Calculated properties

LaMg (space group No. 74), lattice fixed to that of LaIn by PBEsol → density of states within about 0.2 eV of the Fermi energy 1.043 states/eV per atom, mean Fermi speed 2.965 10⁵ m/s, Drude plasma energy ħω_p averaged over directions 3.380 eV, direction-averaged ρλ 16.16 10⁻¹⁶ Ω m²
γ-CuTi-type TiAg by PBEsol+SOC → density of states within about 0.2 eV of the Fermi energy 0.491 states/eV per atom
Zr4ZnGa (space group I422) by r²SCAN → density of states within about 0.2 eV of the Fermi energy 0.809 states/eV per atom, Drude plasma energy ħω_p averaged over directions 3.044 eV, Drude ħω_p (ab-plane component) 2.234 eV, Drude plasma energy ħω_p along the c axis 4.221 eV, direction-averaged ρλ 19.07 10⁻¹⁶ Ω m², basal-plane resistivity scaling figure of merit (ρ0λ) 32.73 10⁻¹⁶ Ω m²
Ta₄W₅ (space group No. 164) by HISS → density of states within about 0.2 eV of the Fermi energy 0.503 states/eV per atom